Crystal; Space group; Case; Functional; Remark; Result
LaBi2O3Cl3; P4/nmm, No. 129; wavelength: 248, thickness: 2000, diameter: 80, bias: 5, gap: HSE06, bands: semilocal; AMSET (on r²SCAN's bands); -; "electron mobility in the photodiode 19.9 cm²/(V s); hole mobility in the photodiode 1.2 cm²/(V s)"
HgCdBr4; R-3m, No. 166; wavelength: 355, thickness: 2000, diameter: 50, bias: 3, gap: HSE06, bands: semilocal, hole mobility: 2.1; AMSET (on r²SCAN's bands); with an input set by hand; electron mobility in the photodiode 28.9 cm²/(V s)
Cd4SnGe2SiAs8; P-4; wavelength: 850, thickness: 800, diameter: 10, bias: 2.8, gap: HSE06, bands: hse06; AMSET (on HSE06's bands); -; "electron mobility in the photodiode 5555.0 cm²/(V s); hole mobility in the photodiode 487.0 cm²/(V s)"
monoclinic hafnium dioxide; P2_1/c, No. 14; wavelength: 208, thickness: 1200, diameter: 40, bias: 3, gap: HSE06, bands: semilocal; AMSET (on r²SCAN's bands); -; "electron mobility in the photodiode 23.2 cm²/(V s); hole mobility in the photodiode 10.5 cm²/(V s)"
CaScInO4; Pnma, No. 62; wavelength: 193, thickness: 2000, diameter: 80, bias: 5, gap: HSE06, bands: semilocal; AMSET (on r²SCAN's bands); -; "electron mobility in the photodiode 63.1 cm²/(V s); hole mobility in the photodiode 9.0 cm²/(V s)"
Th3SnO8; Pca2_1, No. 29; wavelength: 248, thickness: 2000, diameter: 80, bias: 5, gap: HSE06, bands: semilocal; AMSET (on r²SCAN's bands); -; "electron mobility in the photodiode 63.7 cm²/(V s); hole mobility in the photodiode 3.7 cm²/(V s)"
MgIn2O4; P4122; wavelength: 266, thickness: 1200, diameter: 40, bias: 3, gap: HSE06, bands: semilocal; AMSET (on r²SCAN's bands); -; "electron mobility in the photodiode 232.3 cm²/(V s); hole mobility in the photodiode 6.7 cm²/(V s)"
HfSnO4; P2/c, No. 13; wavelength: 193, thickness: 2000, diameter: 80, bias: 5, gap: HSE06, bands: semilocal; AMSET (on r²SCAN's bands); -; "electron mobility in the photodiode 90.4 cm²/(V s); hole mobility in the photodiode 6.1 cm²/(V s)"